First-principles data

Ba3CrS5 (#193) by PBEsol+DMFT at 600 K → magnetic ions' share of the states at the poorer edge of that gap 0.00 %
Na2CaMoO4 (#31), double counting: following, bands: pbesol, kelvin: 600 by PBEsol+DMFT at 600 K → magnetic ions' share of the states at the poorer edge of that gap 64 %
AgZn3O4 (#131), double counting: following, bands: r2scan, kelvin: 600 by r2SCAN+DMFT at 600 K → magnetic ions' share of the states at the poorer edge of that gap 0.00 %
LiNiMnO4 (#74), double counting: following, bands: pbesol, kelvin: 600 by PBEsol+DMFT at 600 K → magnetic ions' share of the states at the poorer edge of that gap 0.00 %
MgNiO(BO3) (#14) by PBEsol+DMFT at 600 K → magnetic ions' share of the states at the poorer edge of that gap 46 %